Simulation summary

rev-vdW-DF2 gives TaNbCN [I-4m2] a N(E) within ~0.4 eV of E_F of 0.402 states/eV per atom.
r2SCAN+rVV10 predicts that Ta substituting for Mo in Nb2WMoS8 [Pmm2] (1 in 4) (remark: doubtful) has a N(E) within ~0.4 eV of E_F of 0.430 states/eV per atom.